Simulation summary

r2SCAN gives Zr2Zn3Ga [Fmmm] a density of 7.28 g/cm³, an energy above competing phases of -1 meV/atom, a cohesive energy of 3.57 eV/atom and a states at Fermi level of 0.42 per eV per atom.
r2SCAN+rVV10 predicts that Pb2Sb2Te5 [P-3m1] has a density of 7.13 g/cm³, an energy above competing phases of 10 meV/atom and a cohesive energy of 2.96 eV/atom.
r2SCAN predicts that CuBe2GaS4 [I-4] has a density of 3.55 g/cm³ and a cohesive energy of 4.22 eV/atom.
r2SCAN+rVV10 gives Sc6In2N [Fm-3m] a density of 4.71 g/cm³, an energy above competing phases of 45 meV/atom, a cohesive energy of 4.79 eV/atom and a states at Fermi level of 0.82 per eV per atom.